Calculated properties

Compound, Space group, Case, Method, Theoretical smallest direct gap [eV], measured
triclinic Bi2 F12 Zn1, P1̄, "ultrathin sheet, 2-layer", HSE06+D3(BJ), 4.423, -
Rb4OBr2, I4/mmm, -, HSE, 1.734, -
InGaN2, -, "(100) film, about 8 Å thick ({11-20} on the underlying hexagonal axes), with Y for the outermost In", HSE, 2.056, -
monoclinic Pt3 Se7 Te1 Ti1, Cm, "ultrathin sheet, 2-layer", HSE06+D3(BJ), 1.138, -
hexagonal Au1 P1 Sr1, P6₃/mmc, "(112̄0)-oriented surface, slab thickness = 8.6 Å", HSE, 1.000, -
monoclinic Hf1 S1 Se3 Ti1, Pm, "ultrathin sheet, 3-layer", HISS+SOC, 0.815, -
monoclinic Cd3 S3 Te1 Zn1, Cm, -, HISS, 1.549, -
monoclinic ordered Sr₀.₂Ca₀.₈S, C2/m, "(100)-oriented surface, slab thickness = 11.6 Å", WC, 1.584, -
rhombohedral Al2 As5 B1 In2, R3m, "(112̄0)-oriented surface, slab thickness = 8.0 Å", HSE, 1.791, -
BiSbSeTe2, Cm, -, DFT-LDA, 0.396, -
orthorhombic Al5 As1 P1 Sb3, Imm2, "(010)-oriented surface, slab thickness = 4.2 Å", HSE, 1.746, -
orthorhombic Hg1 S1 Se2 Zn2, Imm2, "(010)-oriented surface, slab thickness = 8.1 Å", HSE, 1.911, -
orthorhombic Al2 In1 N1 P2, Imm2, "(100)-oriented surface, slab thickness = 7.5 Å", HSE12s, 2.489, -
tetragonal ordered Sn₀.₅Ge₀.₂₅Si₀.₂₅, I4̄2d, "(110)-oriented surface, hydrogen-terminated film, 4.3 Å thick", HSE, 2.560, -
orthorhombic Al1 La1 Lu2 O6, Pmn2₁, "(010)-oriented surface, slab thickness = 11.1 Å", HISS, 4.819, -
trigonal Br6 Cd1 In1 Tl1, P312, "(112̄0)-oriented surface, slab thickness = 10.5 Å", r²SCAN, 3.283, -
monoclinic Bi1 Sb1 Sn2 Te5, Cm, "(010)-oriented surface, slab thickness = 12.4 Å", rSCAN, 0.711, -
rhombohedral Cl1 Cs1 F6, R3̄m, "(112̄0)-oriented surface, slab thickness = 8.6 Å", HSE, 3.966, -
Ca3SnSe4, P4/mmm, "(110) surface, 11.8 Å film", SCAN+rVV10, 1.661, -
Sb2Se3, P21/c, -, HSE06+D3(BJ), 1.413, "Sb2Se3 (phase not stated): smallest direct gap 1.17 eV (polycrystal, stoichiometric)"
half-Heusler LiZnAs, F-43m, "(110) surface, 4.2 Å film", HSE, 2.083, bulk LiZnAs (F-43m): band gap 1.51 eV
Bi1 Cu1 O3, -, "film with its surfaces parallel to the (001) planes, approximately 13 Å thick, indexed in the ordered unit cell, with As on the outermost Bi sites", GGA-PBEsol, 0.536, -
tetragonal ordered Ba₀.₂₅Ca₀.₇₅Se, P4/mmm, -, rev-vdW-DF2, 1.964, -
orthorhombic Al1 N1 O1 Zn1, Pca2₁, "(100)-oriented surface, slab thickness = 13.7 Å", HSE, 3.074, -
monoclinic I2 O1 Ta1, C2/m, "ultrathin sheet, 1 ML", DFT-LDA, 0.896, -
Cd4SSe3, C2/m, "(010) surface, 3.9 Å film", DFT-LDA, 1.031, -
tetragonal Fr2 I4 Sn1, I4/mmm, "(100)-oriented surface, slab thickness = 6.1 Å", HISS, 2.527, -
monoclinic Al4 As2 In1 Sb3, Cm, -, HSE12, 1.809, -
Ca2HgBr6, C2/m, "sheet, 1 layer", rVV10, 2.210, -
scheelite rubidium perrhenate, -, "(001)-oriented surface, slab thickness = 6.5 Å", GW (G₀W₀@r²SCAN), 8.691, -
Tl5Br4I, C2/m, "(100) surface, 6.8 Å film", HSE, 3.161, -
tetragonal Po3 Ra1, P4/mbm, "(100)-oriented surface, slab thickness = 8.2 Å", HSE, 1.439, -